monoclinic ZrO2 (P21/c), Ti-O pair (Ti_Zr–O_i), charge -1, spin 1/2, about C1 symmetry, nucleus: Zr with 8 O at 2.07 to 2.35 Å, 2.13 Å from the atom with the most spin by hybrid DFT (HSE06) (remark: this charge is never the stable one; the isotropic part lacks core polarization) -> anisotropic component (A∥ − A_iso)/2 of the ⁹¹Zr hyperfine tensor 0.39 MHz
HfZrO4 (Pc), Al on Zr's site next to F on O's site, polar orthorhombic phase, Hf and Zr in alternate (001) planes, charge -1, spin 1/2, on the O site with 1 Hf and 2 Zr at a mean 2.11 Å, about C1 symmetry, nucleus: Zr with 7 O at 2.06 to 2.29 Å, 3.49 Å from the atom with the most spin by PBEsol on HSE06 geometries (remark: hardly checked against measurements for such a metal; the orbital term is left out, and may be large; the isotropic part lacks core polarization) -> anisotropic component (A∥ − A_iso)/2 of the ⁹¹Zr hyperfine tensor -3.18 MHz